DFT results

[r²SCAN on HSE06 geometries] Si, point defect Mn_i, charge +2, spin 5/2, about Td symmetry, nucleus: Si with 4 Si at 2.35 Å, 4.82 Å from the atom with the most spin, mean of 4 alike: spin density integrated over the atom's Voronoi cell = 0.023 electrons